DFT results

r2SCAN meta-GGA run on luzonite Ga3AlAs4 (P-43m, #215) finished: bulk modulus K = 73 GPa
r2SCAN+rVV10 run on two-layer ZrNI slab finished: separation work = 0.246 J/m^2, interlayer shear stiffness = 14.1 GPa/nm, interlayer gap between outermost atomic planes = 3.17 Å
r2SCAN+rVV10 run on P6/mmm ThIr5(0001) on Fm-3m Ca(111) finished: interface separation energy = 3.67 J/m^2, shortest interatomic distance across the interface = 2.84 Å, contact potential difference Φ(ThIr5) − Φ(Ca) = 2.39 eV
r2SCAN+rVV10 run on Sr3P2O8(01-12)/InP(110) junction finished: interface separation energy = 0.495 J/m^2, shortest interatomic distance across the interface = 2.31 Å, dipole-induced potential shift at the interface = -1.46 eV
r2SCAN+rVV10 with HSE06 band edges run on LiZnP(110) on c-BN(110) finished: VBO (LiZnP relative to BN) = 2.33 eV, CBO (LiZnP relative to BN) = -1.61 eV
r2SCAN+rVV10 with HSE06 band edges run on CuBSe2(101) on PdS2(001) finished: VBO (CuBSe2 relative to PdS2) = 0.205 eV, CBO (CuBSe2 relative to PdS2) = 1.64 eV
r2SCAN+rVV10 run on Fm-3m Ag(100) on P-3m1 Pr2O2S(0001) finished: shortest interatomic distance across the interface = 2.40 Å, dipole-induced potential shift at the interface = 0.920 eV
r2SCAN+rVV10 with HSE06 band edges run on KZnF3(100) on Si(110), fit 2 finished: VBO (KZnF3 relative to Si) = -2.69 eV, CBO (KZnF3 relative to Si) = 2.57 eV
r2SCAN+rVV10 run on Ti3Al(10-10)/ZnTe(110) junction (remark: this method failed a lab check: work of separation) finished: interface separation energy = 1.70 J/m^2
r2SCAN+rVV10 run on WSi2(110)/rhombohedral InSe(0001) junction finished: shortest interatomic distance across the interface = 2.58 Å, dipole-induced potential shift at the interface = -0.177 eV
r2SCAN meta-GGA run on ScY–a-HfO2 interface (remark: a learned potential made the glass; this method failed a lab check: effective work function on HfO₂) finished: effective work function (EWF) = 3.29 eV
r2SCAN+rVV10 run on Pm-3m SrZrO3(110) on F-43m GaSb(110) finished: interface separation energy = 1.34 J/m^2, shortest interatomic distance across the interface = 1.92 Å, dipole-induced potential shift at the interface = -1.56 eV
r2SCAN+rVV10 with HSE06 band edges run on ThOTe(001) on monoclinic Ga2O3(100) finished: VBO (ThOTe relative to Ga2O3) = 2.28 eV, CBO (ThOTe relative to Ga2O3) = -1.35 eV
r2SCAN+rVV10 with HSE06 band edges run on La2SiO5(−101) with a Sb(0001) overlayer finished: Schottky barrier to the conduction band = 3.65 eV
r2SCAN+rVV10 run on Cu2ZnSnS4(001)/Cu2ZnGeSe4(001) junction, fit 2 finished: interface separation energy = 1.17 J/m^2, shortest interatomic distance across the interface = 2.26 Å, dipole-induced potential shift at the interface = 0.453 eV
HSE06+SOC run on MgSe/CdS on InP(001) finished: CBO (CdS relative to MgSe) = -1.23 eV, VBO (MgSe relative to CdS) = -0.201 eV, calculated energy gap of MgSe = 3.52 eV, calculated energy gap of CdS = 2.09 eV
r2SCAN meta-GGA run on Ta3Ba–a-HfO2 interface (remark: a learned potential made the glass) finished: vacuum WF of the gate electrode with the dielectric removed = 2.49 eV, work per unit area to separate the interface without relaxation = 2.32 J/m^2
r2SCAN+rVV10 with HSE06 band edges run on Ag(100) deposited on MgSe(100) (remark: this method failed a lab check: a barrier's change between two metals on one substrate) finished: Schottky barrier to the conduction band = 0.714 eV, Schottky barrier to the valence band = 1.82 eV
r2SCAN+rVV10 with HSE06 band edges run on P21/c La2Si2O7(001) on Cmce Bi2TeO6(110) finished: VBO (La2Si2O7 relative to Bi2TeO6) = 0.733 eV, CBO (La2Si2O7 relative to Bi2TeO6) = 4.71 eV
HSE06 with r2SCAN's spin-orbit shift run on InOBr on Mo0.75W0.25Se2 finished: calculated energy gap of Mo0.75W0.25Se2 = 1.78 eV, calculated energy gap of InOBr = 3.65 eV
r2SCAN+rVV10 with HSE06 band edges run on monolayer GeSe stacked on monolayer phosphorene finished: CBO (GeSe relative to phosphorene) = 0.612 eV
r2SCAN meta-GGA run on PbTi–a-ZrO2 interface (remark: a learned potential made the glass; this method failed a lab check: effective work function on HfO₂) finished: effective work function (EWF) = 3.89 eV
HSE06+SOC run on Ge–Ge0.6875Si0.3125 heterointerface, strained to Si0.5Ge0.5 (001) finished: CBO (Ge0.6875Si0.3125 relative to Ge) = -0.117 eV, VBO (Ge relative to Ge0.6875Si0.3125) = 0.327 eV, calculated energy gap of Ge = 0.681 eV, calculated energy gap of Ge0.6875Si0.3125 = 0.892 eV
r2SCAN+rVV10 run on P63/mmc Mg(0001) on Fddd BaAu2P4(001), fit 3 finished: shortest interatomic distance across the interface = 2.58 Å
r2SCAN+rVV10 run on Ba2SnO4(001)/Ca4P2O(001) junction finished: interface separation energy = 0.671 J/m^2, shortest interatomic distance across the interface = 2.39 Å, dipole-induced potential shift at the interface = -1.98 eV
r2SCAN+rVV10 with HSE06 band edges run on trigonal SiO2(10-10) on Li2O(111) finished: VBO (SiO2 relative to Li2O) = -1.58 eV, CBO (SiO2 relative to Li2O) = -0.378 eV
a dielectric-dependent hybrid+SOC run on La0.5Bi0.5Sc0.5Y0.5O3–SrHfO3 heterointerface, strained to SrHfO3 (001) finished: VBO (La0.5Bi0.5Sc0.5Y0.5O3 relative to SrHfO3) = 1.09 eV, calculated energy gap of La0.5Bi0.5Sc0.5Y0.5O3 = 3.95 eV, calculated energy gap of SrHfO3 = 6.44 eV
r2SCAN meta-GGA run on DyCu2Al5 (Immm, #71) finished: atomic volume = 16.6 A^3/atom
r2SCAN+rVV10 with HSE06 band edges run on Rb2P3(011) on InGaSb2(001) [zincblende (100)] finished: VBO (Rb2P3 relative to InGaSb2) = -0.481 eV, CBO (Rb2P3 relative to InGaSb2) = 0.763 eV
r2SCAN+rVV10 run on AlInN2(110) [wurtzite (10-10)]/Ba2HfS4(110) junction finished: interface separation energy = 0.951 J/m^2, shortest interatomic distance across the interface = 1.76 Å, dipole-induced potential shift at the interface = -0.205 eV
HSE06+SOC run on Ga0.8125In0.1875As–Ga0.5625In0.4375As heterointerface, strained to GaAs (001) finished: CBO (Ga0.5625In0.4375As relative to Ga0.8125In0.1875As) = -0.168 eV, VBO (Ga0.8125In0.1875As relative to Ga0.5625In0.4375As) = -0.0896 eV, calculated energy gap of Ga0.8125In0.1875As = 1.02 eV, calculated energy gap of Ga0.5625In0.4375As = 0.760 eV
r2SCAN+rVV10 with HSE06 band edges run on cubic GeTe(111) on Se(10-10) finished: VBO (GeTe relative to Se) = 1.07 eV, CBO (GeTe relative to Se) = -0.220 eV